First-principles data

the gas-phase oxidative addition WCp2 + NH3 → WH(NH2)Cp2 was studied in PBE0-D3(BJ)//ωB97X-D3(BJ) (remark: the same calculation in ωB97M-V missed its lab check on activation energies; strong spin-orbit coupling is left out), where its activation enthalpy ΔH‡ at 298 K for the singlet pathway from isolated reactants equals 26.9 kJ/mol.
A recoiling O atom in Si2N2O (sinoite structure, axes c < b < a, bonded to 2 Si, 200-atom cell at 0 K, kicked along [0.34 -0.12 -1], 70° from pointing at a bonded neighbour, on a line that passes 0.9 Å from the N atom 3.4 Å ahead) was studied in r²SCAN molecular dynamics (remark: this method missed its lab check in oxides; from the kinematics of one head-on collision with a free atom), where its kinematic threshold energy Eth of incident H ions for any lasting lattice damage equals 46.6 eV, its kinematic threshold energy Eth of incident He ions for any lasting lattice damage equals 16.2 eV, its kinematic threshold energy Eth of incident B ions for any lasting lattice damage equals 10.8 eV, its kinematic threshold energy Eth of incident F ions for any lasting lattice damage equals 10.5 eV, its kinematic threshold energy Eth of incident Ar ions for any lasting lattice damage equals 12.7 eV and its kinematic threshold energy Eth of incident As ions for any lasting lattice damage equals 17.9 eV.
6-atom rhodium cluster on the (0001) surface of titanium (most favorable adsorption geometry found, cluster unreacted with the surface) was studied in r²SCAN+rVV10 (remark: this method missed its lab check; a larger cell may hold a lower, longer shape; the slab's magnetism may be an artefact), where its cluster binding energy per atom vs. separated adatoms on the surface (positive = bound) equals 0.28 eV, its dissociation energy for loss of one atom as an isolated adatom equals 0.42 eV, its energy per atom above the bulk-metal reference equals -0.80 eV, its per-atom atomization energy of the supported cluster, to free atoms and the bare surface equals 6.59 eV, its splitting energy into 4-atom + 2-atom adsorbed clusters equals 0.35 eV and its splitting energy into 3-atom + 3-atom adsorbed clusters equals 0.40 eV.
Within optB88-vdW//rev-vdW-DF2, the reaction Ti(CH3CH(CH3)O)3* → Ti(CH3CH(CH3)O)2* + CH3CH(CH3)O* on Al-terminated Al3Ti(110) (remark: the same calculation in rev-vdW-DF2 missed its lab check) is found to have an Ea from the adsorbed reactant of 0.93 eV.
Within DFT (r2SCAN), gallium on a lattice site (Ga_C) in carbon in Fd-3m (net magnetization 1 μB (q = 0), 0 μB (q = -1)) (remark: such values missed their lab check) is found to have an E(q = 0, Req of q = -1) − E(q = 0, Req of q = 0) of 0.08 eV, a Huang–Rhys factor for lattice relaxation after the charge-state change -1 → 0, evaluated in charge state 0 of 1.1, an effective harmonic phonon energy of the q = 0 potential energy curve in the 0/-1 configuration coordinate diagram of 71 meV, an E(q = -1, Req of q = 0) − E(q = -1, Req of q = -1) of 0.19 eV, a Huang–Rhys factor for lattice relaxation after the charge-state change 0 → -1, evaluated in charge state -1 of 2.1 and an effective harmonic phonon energy of the q = -1 potential energy curve in the 0/-1 configuration coordinate diagram of 89 meV.
A Ga atom (with a share of the trapped electrons; neighbours O at 1.91, 2.02 and 2.04 Å; nearest metal Zn at 2.63 Å; 1.41 Å from the defect) at an O vacancy holding one H (charge -1; as H on metal; the missing O was bonded to 2 Ga and 1 Zn; nearest metals Ga at 1.4 Å, Zn at 1.5 Å, Ga at 2.1 Å, Zn at 3.1 Å and Ga at 3.3 Å) in amorphous ternary oxide containing gallium and zinc in a mole ratio of 2 to 1 was studied in HSE06 ΔSCF on r²SCAN geometries (remark: not checked against measurements; a learned potential made the glass; metals trap two of the electrons, and in HSE06 such forms are almost never as stable as charge +1; without the cell's charged background, about 0.2 eV higher per unit of positive charge), where its ΔBE(Ga 2p) relative to the Ga mean in the defect-free film equals -0.92 eV.
Within hybrid DFT (HSE06), wurtzite-phase Zn0.67Mg0.33O in which sulfur occupies 4.17% of the anion positions (no applied stress, one SQS realization with cell contents Zn32Mg16O46S2) (remark: not checked against measurements) is found to have a unit-cell dimension a of 3.279 angstrom and a lattice parameter c of 5.221 angstrom.
Within transition-state theory on optB88-vdW//r²SCAN+rVV10, bis(cyclopentadienyl)ruthenium adsorbed on a full inhibitor layer of acetylacetone (enol) (bound by Hacac → C5H7O2* + ½ H2; 3.4 per nm²), less one molecule per cell, on pristine TiN(100) (supercell area of 1.78 nm²) (remark: not checked against measurements; with estimated vibrations) is found to have an Arrhenius Ea for molecular desorption at 250 °C of 0.57 eV, a log10 k_des (k_des in s⁻¹) for desorption of the intact molecule at 150 °C of 9.5, a log10 k_des (k_des in s⁻¹) for desorption of the intact molecule at 250 °C of 10.8 and a log10 k_des (k_des in s⁻¹) for desorption of the intact molecule at 350 °C of 11.7.
Co(CH3C(O)CHC(CH2)O) adsorbed on Co/Si-terminated CoSi(100) was studied in rev-vdW-DF2, where its Bader charge on the adsorbate (net) equals -0.98 e, its adsorption-induced work function shift Δφ for a surface area of 1.17 nm² per adsorbate equals -0.37 eV and its top harmonic vibrational frequency of the adsorbed species equals 3063 cm⁻¹.
Within HSE06-D3(BJ)//r²SCAN+rVV10, the reaction N-HfCl3* + N2H4 → N-HfCl2(NHNH2)* + HCl (co-reactant's ligand exchange; following N-H* + HfCl4 → N-HfCl3* + HCl; the grafted Hf is bonded to one N and three NH2 of the surface) on β-Si3N4(0001), surface coverage 6.0 NH2 nm⁻² and 6.0 NH nm⁻² (surface supercell of 1.50 nm²) (remark: not checked against measurements) is found to have an E_ads before reaction (negative = bound) of -0.70 eV, an energy of the separated products relative to the separated reactants of 1.00 eV, an E_rxn at the most stable site found (separated products vs. separated reactants) of 0.96 eV, a ΔE_rxn from the separated reactants to the adsorbed products, prior to desorption of 0.25 eV and a product desorption energy of 0.75 eV.
A Zn atom (bonded to 3 O; to 4 O without the defect; 2.32 Å from the defect) at an O vacancy (charge 0; the missing O was bonded to 1 In, 1 Ga and 2 Zn; nearest metals Zn at 1.5 Å, Ga at 2.0 Å, Zn at 2.3 Å, In at 2.9 Å and Ga at 3.3 Å) in amorphous form of InGaZnO4 was studied in DFT (r2SCAN) (remark: such values missed their lab check; a learned potential made the glass), where its ⁶⁷Zn C_Q equals 49.9 MHz and its EFG asymmetry parameter η equals 0.36.
Within DFT (r2SCAN), an In atom (bonded to 6 O; 2.67 Å from the defect) at interstitial H (charge -1; as a hydroxyl; nearest metals In at 2.5 Å, In at 2.7 Å, Ga at 2.8 Å, In at 2.8 Å and In at 2.9 Å) in amorphous In-Ga-Zn oxide (In:Ga:Zn = 2:2:1) (remark: not checked against measurements; a learned potential made the glass; metals trap two of the electrons, and in HSE06 such forms are almost never as stable as charge +1; without the cell's charged background, about 0.2 eV higher per unit of positive charge; with the core hole its sign may differ) is found to have a ΔEB(In 1s, initial state) with respect to the pristine-film In average of 0.25 eV and an In 1s binding energy shift in the initial-state approximation, relative to the same atom without the defect of 0.18 eV.
An oxygen self-interstitial (O_i) in bixbyite indium oxide (net magnetization 1 μB (q = -1), 0 μB (q = -2)) was studied in DD-r²SCAN (remark: one charge is never the lowest (negative U)), where its mass-weighted atomic displacement between the relaxed -1 and -2 charge states equals 3.55 amu^½ Å and its maximum atomic displacement between charge states -1 and -2 equals 0.23 angstrom.
Within harmonic transition-state theory on r²SCAN+rVV10//rev-vdW-DF2, the elementary step *OH → *H + *O on the Si-terminated (110) surface of Mo5Si3 (remark: the same calculation in rev-vdW-DF2 missed its lab check on barriers) is found to have a log10 k_fwd (s⁻¹) at 200 °C of 3.3, a log10 k_fwd (s⁻¹) at 300 °C of 5.0, a log10 k_fwd (s⁻¹) at 400 °C of 6.1 and a log10 of the reverse rate constant in s⁻¹ at 300 °C, per site at unit coverages of -2.3.
gaseous Ni(iPr-amd)⁺ (triplet, cation of: (N,N'-diisopropylacetamidinato)nickel) was studied in ωB97X-D3(BJ), where its distance from the Ni centre to the nearest ligand N atom equals 1.895 angstrom, its longest center-to-ligand Ni–N distance equals 1.901 angstrom and its angle between two Ni–N bonds equals 70 degrees.
the gas-phase ligand exchange Cu(Me-amd) + SiH2Cl2 → CuCl + SiH2ClN(C(CH3)(NCH3))(CH3) (Me-amd: N,N'-dimethylacetamidinate) was studied in ωB97X-D3(BJ), where its ΔS_rxn at 298 K and 1 bar equals -16.1 J/(mol K) and its ZPE contribution to the enthalpy of reaction equals 4.1 kJ/mol.
The reaction O-H* + MoOCl4 → O-MoOCl3* + HCl at a full inhibitor layer of acetylacetone (enol) (bound by Hacac + OH* → C5H7O2* + H2O; 3.6 per nm²), less one molecule per cell, on a-Al2O3 with a surface OH coverage of 7.2 per nm² (lateral cell area 1.11 nm², under 10 Pa of gas) was studied in transition-state theory on HSE06-D3(BJ)//r²SCAN+rVV10 (remark: not checked against measurements; from a constrained structure, not a true saddle; its electronic state is in doubt; one patch of a glass that a learned potential made; the slab has a lower form; with estimated vibrations), where its log10(k/s⁻¹) from the adsorbed state at 400 °C equals 12.3.
Within PBE0-D3(BJ)/SMD//B3LYP-D4, the aqueous cleavage of the Si-Si bond of Si(OH)F2-SiH3 (a cluster model of silicon) by F⁻ (3 further explicit waters, etchant at 1 mol/L, associative path) (remark: this method missed its lab check) is found to have an effective activation Gibbs energy at 25 °C (maximum rise above the lowest preceding minimum, reactants included) of 71.0 kJ/mol and a lg(k/s⁻¹) per bond from Eyring theory at 25 °C and c(etchant) = 1 mol/L of 0.3.
Within transition-state theory on ωB97M(2)//PBE0-D3(BJ) with Lindemann falloff, the gas-phase reaction Zn(C2H5)(dmap) → Zn(C2H5)(CH3) + CH3N(CH3)CH2CHO (dmap: 1-dimethylamino-2-propoxide) (remark: the same calculation in ωB97M-V missed its lab check on main-group rates) is found to have a log10(k/s⁻¹) at 300 °C and 100 Pa N2 of -5.0.
An ordered monolayer of the amine C18H39N (R-NH2 → RNH2*, R = octadecyl) on bare Cu(100) surface (surface density 5.26 molecules per nm², 2 in each cell) was studied in BEEF-vdW on rev-vdW-DF2 geometries (remark: not checked against measurements), where its WF of the uncoated surface equals 4.74 eV.
the reaction NHNH* → 2 NH* on Mo(110) was studied in optB88-vdW//rev-vdW-DF2 (remark: the same calculation in rev-vdW-DF2 missed its lab check), where its Ea from the adsorbed reactant equals 0.20 eV and its apparent activation barrier, referenced to the gas-phase reactant equals -3.47 eV.
gas-phase RuI(CO)4 fragmenting into Ru(CO)4 and atomic iodine was studied in B2GP-PLYP-D3(BJ)//ωB97X-D3(BJ) (remark: not checked against measurements), where its bond dissociation energy at 0 K equals 1.83 eV.
Within detailed balance with unit sticking on optB88-vdW//rev-vdW-DF2, SiHF3(ads) on Ir(211) (remark: the same calculation in rev-vdW-DF2 missed its lab check on binding energies) is found to have a log10 of the desorption rate constant in s⁻¹ at 200 °C of 11.9, a log10 of the desorption rate constant in s⁻¹ at 300 °C of 12.4 and a log10 of the desorption rate constant in s⁻¹ at 400 °C of 12.6.
Within hybrid DFT (HSE06), a Zn vacancy with added 2 H near the interface of amorphous HfO2 on amorphous InGaZn4O7 (2.2 Å into the amorphous InGaZn4O7 from interface 1) (remark: one site in one model; a metastable level; the passivant doesn't stay bonded at the defect; the defect moves or rebonds away from this site; includes a wider rearrangement of the stack; this method missed its lab check) is found to have an Et − Ev (+2/0), a-InGaZn4O7 of 1.46 eV.
Within HSE06 on r²SCAN geometries, a Zn atom (neighbours O at 1.90, 1.90, 2.04 and 2.19 Å; nearest metal Ga at 2.82 Å; 2.99 Å from the defect) at interstitial H (charge +1; as a hydroxyl; nearest metals Zn at 2.5 Å, Zn at 2.5 Å, In at 2.7 Å, Ga at 2.9 Å and Zn at 3.0 Å) in amorphous In-Ga-Zn-O (In:Ga:Zn = 1:3:6) (remark: such values missed their lab check; a learned potential made the glass; the structure isn't a minimum in HSE06) is found to have a ⁶⁷Zn C_Q of -36.1 MHz and an EFG asymmetry parameter η of 0.62.
an unsupported (101) nanosheet comprising 3 cationic layers of t-HfO2 (P42/nmc) (hkl in the 3.6 × 3.6 × 5.2 Å cell setting, 4 H2O/45 Å² adsorbed on each face) was studied in one-shot HSE06 on r²SCAN+rVV10 orbitals and geometries (remark: not checked against measurements; it may have no barrier to the lower form; sensitive to the arrangement of H; only metastable; the k-mesh can miss a band edge), where its ionisation energy (mean of both faces) equals 6.55 eV, its Eea averaged over the two sides equals 0.98 eV and its theoretical VBM–CBM gap (counting any surface states) equals 5.56 eV.
Within r²SCAN-D4/SMD//B3LYP-D4, the aqueous cleavage of the Si-O bond of Si(CH3)(OH)2-OSi(OH)3 (a cluster model of a low-k organosilicate) by F⁻ (3 further explicit waters, etchant at 1 mol/L, associative path) (remark: this method missed its lab check) is found to have a ΔGRC relative to isolated reactants (T = 25 °C) of -9.8 kJ/mol, a Gibbs free energy of the first transition state (Si-F bond formation) relative to the separated reactants at 25 °C of 39.9 kJ/mol, a free energy of the adduct intermediate relative to the isolated reactants at 25 °C of 28.9 kJ/mol, a Gibbs energy of the Si–O cleavage transition state (TS2) at 25 °C measured from the reactants at infinite separation of 53.6 kJ/mol and a relative free energy of the product complex (PC) at 25 °C, with the sum of the isolated reactants set to zero of 20.6 kJ/mol.
Within harmonic transition-state theory on optB88-vdW//rev-vdW-DF2, the conversion of adsorbed CH3C(C)CHCCH3 and adsorbed oxygen into adsorbed CH3C(C)CHCCH2 and adsorbed OH on Ru(0001) (remark: the same calculation in rev-vdW-DF2 missed its lab check on barriers) is found to have a common logarithm of the rate constant of the forward reaction in s⁻¹ per site, at 200 °C and unit coverages of -1.0, a common logarithm of the rate constant of the forward reaction in s⁻¹ per site, at 300 °C and unit coverages of 1.5, a common logarithm of the rate constant of the forward reaction in s⁻¹ per site, at 400 °C and unit coverages of 3.2 and a log10 of the reverse rate constant in s⁻¹ at 300 °C, per site at unit coverages of 5.1.
An O atom (bonded to 4 In; 3.41 Å from the defect) at an O vacancy holding one H (charge +1; as H on metal; the missing O was bonded to 3 In and 1 Ga; nearest metals Ga at 1.8 Å, In at 2.3 Å, In at 2.4 Å, In at 2.8 Å and In at 3.7 Å) in amorphous ternary oxide containing indium and gallium in a mole ratio of 3 to 1 was studied in HSE06 on r²SCAN geometries (remark: such values missed their lab check; a learned potential made the glass), where its electric quadrupole coupling constant C_Q of the O-17 nucleus equals 3.94 MHz.
Within HSE06-D3(BJ)//r²SCAN+rVV10 with a CCSD(T) cluster correction, the etch step (*O)3Ge(OH) + HF(g) + H2O(g) → (*O)3GeF + H2O(g) + H2O(g) (HF replacing OH, with H2O as the proton's relay; Ge in place of the reacting Si atom) on hydroxylated (101) face of α-cristobalite (SiO2) bearing 4.9 Q³ silanols per nm² (in-plane cell area of 1.63 nm²) (remark: r2SCAN+rVV10 missed its lab check on barriers; a lower path may exist) is found to have an activation barrier relative to the adsorbed reactants of 0.95 eV, an E(TS) − E(separated reactants) of -0.20 eV, a backward barrier from the surface-bound products of 0.89 eV and an overall Ea (max. rise from any state to a later one, incl. desorption) of 1.07 eV.
platinum dialuminide in Fm-3m (cubic fluorite phase, [100] tensile loading, zero lateral and shear stresses) was studied in DFT (r2SCAN), where its minimum eigenvalue of the acoustic tensor at 7.5% tensile strain equals 9.5 GPa.
Within harmonic transition-state theory on rev-vdW-DF2, the reaction TaCp(CO)4* → Ta(CO)4* + (Cp)* on Al-terminated Al3Ta(110) (remark: this method missed its lab check on barriers) is found to have a log10 k_fwd (s⁻¹) at 200 °C of 6.0, a log10 k_fwd (s⁻¹) at 300 °C of 7.3, a log10 k_fwd (s⁻¹) at 400 °C of 8.3, a log10 of the reverse rate constant in s⁻¹ at 300 °C, per site at unit coverages of -3.3 and a reactive sticking coefficient at 300 °C (log10) of -3.9.